Computed values

Calculations on mode I cleavage on (100) in Mo (Im3̄m) (fracture between adjacent planes of atoms initially 1.58 Å apart) with r2SCAN (remark: r2SCAN probably overstates the clean faces' magnetism) yield a rigid separation energy (at a rigid opening of 0.15 Å) of 0.175 J/m², a rigid separation energy (at a rigid opening of 0.3 Å) of 0.609 J/m², a rigid separation energy (at a rigid opening of 0.45 Å) of 1.179 J/m², a rigid separation energy (at a rigid opening of 0.6 Å) of 1.807 J/m², a rigid separation energy (at a rigid opening of 0.68 Å) of 2.154 J/m² and a rigid separation energy (at a rigid opening of 0.8 Å) of 2.674 J/m². Calculations on cleavage fracture on a (0001) plane decorated with Li_Co substitutional defects in Co (P6₃/mmc) (Li coverage 4.78 atoms nm⁻² or 1 per 4 primitive 1×1 cells, no net cell charge, cleavage through a 1.98 Å interlayer gap) with PBEsol yield a rigid separation energy (at a rigid opening of 0.25 Å) of 0.374 J/m², a rigid separation energy (at a rigid opening of 0.45 Å) of 0.957 J/m², a rigid separation energy (at a rigid opening of 0.55 Å) of 1.281 J/m², a rigid separation energy (at a rigid opening of 0.65 Å) of 1.606 J/m², a rigid separation energy (at a rigid opening of 0.9 Å) of 2.364 J/m² and a rigid separation energy (at a rigid opening of 1.4 Å) of 3.491 J/m².